formula, symmetry, case, theory, result, experiment
SrLaAlO4, P21/c, (10-1) surface, r²SCAN, specific surface energy 1.19 J/m^2, -
monoclinic AlSnF5 (aluminum tin fluoride), "P2/c, no. 13", -, r²SCAN, incompressibility 21 GPa, -
triclinic Fe2OsAl2Si3 (iron osmium aluminum silicide), "P-1, no. 2", temperature: 300, "Boltzmann equation in PET-MAD, on a structure that the potential relaxed and DFT didn't", "average κL at 300 K (MLIP, BTE) 7.72 W/(m·K); κL along the highest-κL direction (BTE, MLIP, 300 K) 8.41 W/(m·K); phonon thermal conductivity κph in the direction where it is lowest, from the Boltzmann equation with an ML potential at 300 K 6.93 W/(m·K); lattice thermal conductivity anisotropy ratio κ_max/κ_min at 300 K (BTE, machine-learned potential) 1.21; orientation-averaged phonon thermal conductivity at 300 K excluding phonon-isotope scattering (BTE with MLIP force constants) 7.76 W/(m·K); phonon ⟨Γ/ω⟩ at 300 K (MLIP, BTE) 1.10 %", -
orthorhombic Mn3TaO8 (manganese tantalum oxide), "Immm, no. 71", -, HSE06, formation energy from the elements -2.05 eV per atom, -
tetragonal NbZrCN, "P4/mmm, no. 123", spin-orbit: if heavy, r2SCAN with the coupling to phonons, "r2SCAN electronic specific heat coefficient γ, including any spin-orbit correction 5.38 mJ/(mol K²)", -
cubic Pb2Ag3Ge3As6, "I-43m, no. 217", -, r²SCAN, G-modulus 28 GPa; Young's modulus E 73 GPa, -
cubic intermetallic ScMgAg2, "Fm-3m, no. 225", -, r²SCAN, "r2SCAN electron-phonon resistivity at 300 K in the lowest-resistivity direction 13.82 micro-ohm cm; r2SCAN electrical resistivity anisotropy ratio (max/min) 1.00; r2SCAN electron-phonon resistivity at 77 K in the Ziman approximation 2.65 micro-ohm cm; r2SCAN phonon-limited TCR at 300 K 0.352 % per K; τ_Drude (300 K, r2SCAN) 11.7 fs; unscreened plasma frequency ωp from the r²SCAN functional 5.51 eV", -
In16O17, Cm, "temperature: 900, bands: hse06, carriers: electrons, doping: 19", phonons at Γ and the response to a field (r2SCAN), zero-frequency dielectric constant ε(0) given to AMSET 10.9; effective polar optical phonon energy 49 meV, -
orthorhombic YWB4 (yttrium tungsten boride), "Pbam, no. 55", -, "r2SCAN with the gap of HSE06, with independent particles", optical constant k of the film at 248 nm 2.03; optical constant n of the film at a wavelength of 248 nm 2.65, -
Sr2N, R-3m, spin-orbit: if heavy, r²SCAN, "ρ(300 K) for 8 nm × 8 nm wire (r2SCAN, SOC-corrected where applicable) 28.2 micro-ohm cm", -
cubic GeTe, "Fm-3m, no. 225", -, evGW0, computed band-gap energy 0.43 eV, "GeTe (amorphous): optical gap = 0.5 eV (300 K, photon energy where absorption coefficient is 100 cm-1, optical absorption)"
Mg5Al6O14, P1, -, r²SCAN, formation energy from the elements -3.14 eV per atom, -